r2SCAN+rVV10 run on Ca3MgSc3Te8 [R-3m] (remark: metallic, and in good metals electrons carry most of the heat) finished: bulk over shear modulus = 1.59, longitudinal sound speed = 4.23 km/s, transverse sound speed = 2.48 km/s, mean sound speed = 2.75 km/s, Debye temperature = 264 K, minimum lattice thermal conductivity = 0.53 W/(m K)
DFT (r2SCAN) run on SrMg2Zn6 [Immm] (remark: metallic, and in good metals electrons carry most of the heat) finished: bulk over shear modulus = 2.26, longitudinal sound speed = 3.68 km/s, transverse sound speed = 1.94 km/s, mean sound speed = 2.17 km/s, Debye temperature = 237 K, minimum lattice thermal conductivity = 0.56 W/(m K)
r2SCAN+rVV10 run on Sn3GeS4 [Pm] finished: bulk over shear modulus = 1.43, longitudinal sound speed = 3.57 km/s, transverse sound speed = 2.15 km/s, mean sound speed = 2.37 km/s, Debye temperature = 246 K, minimum lattice thermal conductivity = 0.53 W/(m K)
DFT (r2SCAN) run on SrAg2ZnIn [Imm2] (remark: metallic, and in good metals electrons carry most of the heat) finished: bulk over shear modulus = 3.78, longitudinal sound speed = 3.32 km/s, transverse sound speed = 1.47 km/s, mean sound speed = 1.66 km/s, Debye temperature = 173 K, minimum lattice thermal conductivity = 0.43 W/(m K)